DFT (PBEsol) predicts that the band of the O-H stretch of OH bonded to Hf (one mode per cell) at the reacting site after the step (O)2Hf(NEtMe)2* + H2O → (O)2Hf(NEtMe)(OH)* + HNEtMe (earlier: Hf(NEtMe)4 binds at O-H and loses NEtMe as HNEtMe, then the grafted group loses NEtMe as HNEtMe to another O-H) on a-SiO₂ surface at a coverage of 4.1 OH/nm² (supercell cross-section 1.5 nm²) (remark: not checked against measurements; one small patch, and a learned potential made the glass; the product may have lower forms) has an I_IR per cell (E ⊥ surface) of 120 km/mol.